At the r2SCAN level, K3Mg2Mn4Zn6P9 (Cm) shows a ΔE_f of -0.5 eV atom⁻¹.
According to r2SCAN+rVV10, NiAs2S4 (#11) has a ΔE_f of -0.3 eV atom⁻¹.
According to r2SCAN+rVV10, Mn3InGaAs4 (#156) has a ΔE_f of -0.2 eV atom⁻¹.
At the HSE06 level, ordered Hg0.5Cd0.5SiP2 (#82) shows a ΔE_f of -0.2 eV atom⁻¹.
According to r2SCAN+rVV10, Nb2S5 (#12) has a ΔE_f of -1.1 eV atom⁻¹.
At the r2SCAN level, VPd5Se (#123) shows a ΔE_f of -0.3 eV atom⁻¹.
According to r2SCAN, CsPdF4 (#15) has a ΔE_f of -2.1 eV atom⁻¹.
According to r2SCAN+rVV10, Sn3SiO5 (#4) has a ΔE_f of -1.9 eV atom⁻¹.
According to r2SCAN, WFeB (#62) has a ΔE_f of -0.3 eV atom⁻¹.
According to r2SCAN, Ba3SrZr2Re2O12 (Pn-3m) has a ΔE_f of -3.0 eV atom⁻¹.
At the r2SCAN level, Zr5O3 (#139) shows a ΔE_f of -1.9 eV atom⁻¹.
According to r2SCAN+rVV10, CuNiCoSnS4 (P21) has a ΔE_f of -0.4 eV atom⁻¹.
At the r2SCAN level, Zr2IrSn (#123) shows a ΔE_f of -0.5 eV atom⁻¹.
According to r2SCAN, Ta2RuAu (P4/mmm) has a ΔE_f of -0.2 eV atom⁻¹.
At the r2SCAN+rVV10 level, Mn2VTe5 (C2/m) shows a ΔE_f of -0.5 eV atom⁻¹.
According to r2SCAN, AlNbO3 (Pmn21) has a ΔE_f of -2.9 eV atom⁻¹.
According to r2SCAN+U, FeZrO4 (#15) has a ΔE_f of -2.5 eV atom⁻¹.
According to r2SCAN+U, Ti2GeO5 (#62) has a ΔE_f of -2.7 eV atom⁻¹.
At the r2SCAN level, mercury difluoride (#64) shows a ΔE_f of -1.6 eV atom⁻¹. In experiments on HgF2 (Fm-3m), the formation enthalpy is -405 kJ/mol (298 K).
At the r2SCAN level, FePdTe2 (#7) shows a ΔE_f of -0.1 eV atom⁻¹.
At the r2SCAN+U level, CuCoB2O5 (#2) shows a ΔE_f of -1.9 eV atom⁻¹.
According to r2SCAN, Hf2Mo2N (#129) has a ΔE_f of -0.7 eV atom⁻¹.
At the r2SCAN level, Fe7Co8Sb (Pm-3m) shows a ΔE_f of -0.1 eV atom⁻¹.
According to r2SCAN, HfTa2C2 (#166) has a ΔE_f of -0.9 eV atom⁻¹.
At the r2SCAN level, B1 cerium(III) nitride shows a ΔE_f of -1.7 eV atom⁻¹. When it is measured, the formation enthalpy is -78.2 kcal/mol (298 K).
According to r2SCAN+rVV10, TeS7 (#19) has a ΔE_f of 0.0 eV atom⁻¹.
At the r2SCAN+U level, BaCr2RuO6 (#12) shows a ΔE_f of -2.2 eV atom⁻¹.
According to r2SCAN+rVV10, As9F (#147) has a ΔE_f of -0.3 eV atom⁻¹.
At the r2SCAN level, Y2Pt5Bi (#164) shows a ΔE_f of -0.8 eV atom⁻¹.
At the PBEsol level, VCo3Pd2 (#12) shows a ΔE_f of 0.0 eV atom⁻¹.
At the r2SCAN level, InIrO (#115) shows a ΔE_f of -0.8 eV atom⁻¹.
According to r2SCAN, La2PtO5 (#2) has a ΔE_f of -2.5 eV atom⁻¹.